First-principles data

At the PBE0-D3(BJ) level, the gas-phase reaction Zr(NEt2)4 + H2S → Zr(NEt2)3(SH) + HNEt2 (remark: not checked against measurements) shows a molar enthalpy of reaction, Δ_rH_m, at 298 K of -60.4 kJ/mol and a reaction entropy ΔSr (298 K, 1 bar) of 30 J/(mol K).

According to PBEsol, Si lattice sites left vacant at random in RhSi (space group Pnma) (concentration 12% on the silicon sublattice, 6.0 per 100 sites overall) (remark: a cell changed shape, which a film might not allow) has an electronic density of states at the Fermi energy, N(EF) of 0.38 states/(eV atom).

At the r²SCAN+rVV10 level, (cyclopentadienyl)tris(dimethylamido)hafnium adsorbed on a full inhibitor layer of butanoic acid (bound by nPrCOOH + OH* → C4H7O2* + H2O; 5.0 per nm²) on a-HfO2 with an OH site density of 6.7 sites/nm² (1.19 nm² of surface per supercell) (remark: not checked against measurements; one patch of a glass that a learned potential made) shows an adsorption energy for molecular (undissociated) adsorption, negative if favorable of -0.79 eV.

At the HSE06 on r²SCAN+rVV10 geometries level, antipolar orthorhombic (Pbca) ZrO2 (clamped to the polar phase's (001) plane at +3% biaxial strain, in its own lowest orientation) (remark: not checked against measurements) shows a relative energy with respect to the ferroelectric Pca2_1 film of -7.1 meV per formula unit.

At the ωB97M-V/SMD//B3LYP-D4 level, acid hydrolysis of the Si–N bond in SiH(NH2)2-NHSiH3 (a cluster model of H-rich nitride or polysilazane) by H3O⁺ in aqueous solution (extra explicit waters: 3, etchant: 1 M, mechanism: associative) (remark: this method missed its lab check; probably overstates the barrier, as another protonated group would leave first; another path, with a much lower barrier, may be taken instead; ωB97M-V's Si-N barriers are far below those from measured etch rates) shows a Gibbs free energy of activation ΔG‡ at 25 °C for the greatest climb from the reactants or any previously reached minimum of 59.0 kJ/mol and a common logarithm of the transition-state theory (TST) rate per bond per second in 1 molar etchant at 25 °C of 2.5.

According to LAK on r²SCAN geometries, an O atom (neighbours Ga at 1.90 Å (which has 3 O), Zn at 1.97 Å (5 O), Ga at 2.02 Å (4 O), In at 2.19 Å (6 O); 3.03 Å from the defect) at an O vacancy (charge +1; the missing O was bonded to 2 In and 1 Ga; nearest metals Ga at 1.8 Å, In at 2.0 Å, In at 2.5 Å, Ga at 3.5 Å and In at 3.5 Å) in a-InGaZnO4 (cooling rate 270 K/ps) (remark: not checked against measurements; a learned potential made the glass; this form is never the stable one in HSE06) has a ¹⁷O isotropic hyperfine coupling constant of -49.8 MHz, a principal value of A(¹⁷O) with the smallest magnitude of -41.2 MHz, a principal ¹⁷O hyperfine coupling constant of intermediate magnitude of -41.5 MHz and a largest-magnitude principal value of the ¹⁷O hyperfine tensor of -66.8 MHz.

According to r²SCAN-D4/SMD//B3LYP-D4, the aqueous Si(OSiH3)(GeH3)2-GeH3 + HO2⁻ reaction (oxidation at the Si–Ge bond, cluster model of SiGe under native oxide) (stepwise oxidation mechanism, 3 additional explicit waters, etchant concentration 1 mol/L) (remark: this method missed its lab check) has a ΔG(separated reactants → reactant complex) at 25 °C of 25.3 kJ/mol, a free energy of the adduct intermediate relative to the isolated reactants at 25 °C of 0.9 kJ/mol, a relative Gibbs energy of TS2 at 25 °C (forming Ge–O, breaking Si–Ge and O–O, transferring H, separated reactants = 0) of -13.9 kJ/mol and a G_rel of the product complex (25 °C, reference: infinitely separated reactants) of -440.4 kJ/mol.

At the optB88-vdW//rev-vdW-DF2 level, NH2 adlayer on Si-terminated Mo3Si(110) (slab area 1.35 × 10⁻¹⁴ cm² per cell) (remark: not checked against measurements; the surface itself rearranges; at best metastable in rev-vdW-DF2) shows an average formation energy per adsorbed species at 15.5 per square nanometre, relative to NH3 and H2 in the gas phase of -0.09 eV.

At the harmonic transition-state theory on optB88-vdW//rev-vdW-DF2 level, Ir–ligand bond breaking in Ir(CH3CH(CH2)CH3)F5* to produce IrF5* + CH3CH(CH2)CH3* on the Al/Ir-terminated IrAl(110) slab (remark: the same calculation in rev-vdW-DF2 missed its lab check on barriers; the barrier may be far too high, as the path may not begin at the reactant's lowest pose; only an estimate, as no saddle converged) shows a log10(k_rev/s⁻¹) at 300 °C, per site at unit coverages of 5.0.

At the HSE06 (partly with r²SCAN force constants) + T-matrix and Boltzmann transport level, a Sc dopant on a Sn site (Sc_Sn) in cassiterite (SnO2) (-1 charge state, 1 × 10²⁰ defects per cm³, at 300 K within the relaxation time approximation, excluding scattering by free carriers) (remark: the same calculation in r2SCAN missed its lab check on dopants that give free carriers; the defect's scattering is probably a little low) shows a ν at 50% cumulative κL of 2.8 THz and a Λph at 50% cumulative κph of 84 nm.

At the PBEsol on r²SCAN+rVV10 geometries level, a free-standing (01-11) film of 6 cation layers cut from hexagonal (P-3m1) La2O3 (indexed on a 3.9 × 3.9 × 6.1 Å cell, 2×1 cell, with 3 × (O replaced by NH) on each face per 55 Å² cell) (remark: not checked against measurements; sensitive to the arrangement of H) shows a magnitude of the vacuum potential step across the slab of 0.00 eV.

According to PBE0-D3(BJ)//ωB97X-D3(BJ), electron-induced dipolar dissociation (DD) of an isolated PtCl molecule into Pt⁺ and Cl⁻ (remark: not checked against measurements) has a thermodynamic threshold (T = 0 K) of 8.81 eV.